crystal & symmetry & system & functional & result \\
\hline
Al2Se2Te & I41md & under 4 GPa pressure & LDA & calculated direct band gap 2.184 eV \\
MgCN2 (magnesium cyanamide) & R-3m & (0001) in-plane biaxial strain of +1.5% & HSE06 & calculated direct band gap 5.773 eV; elastic strain energy 2.437 meV per atom; average in-plane stress (σxx + σyy)/2 (tensile > 0) 2.572 GPa \\